Simulation summary

Task: estimate the DFT (PBEsol) result for BaTe2O6 (Cmcm).
Answer: total magnetic moment per atom 0.00 μ_B/atom

Q: What does hybrid DFT (HSE06) give for RbTmW2O8 (C2/c) (remark: 4f levels left out)?
A: The calculated electronic band gap is 5.11 eV.

Task: estimate the hybrid DFT (HSE06) result for PbS (Pnma).
Answer: calculated smallest direct gap 1.75 eV and bandgap calculated with spin–orbit coupling (SOC) 1.32 eV
As measured, PbS (phase not stated) has a band gap of 0.4 eV (195 K). As measured, PbS (rocksalt, Fm-3m) has a smallest direct gap of 0.41 eV (300 K).

Q: What does DFT (r2SCAN) give for PrY3Bi8Ta4O28 (P2/m)?
A: The ρ is 8.34 g/cm3 and the ΔE vs. competing phases is 63 meV per atom.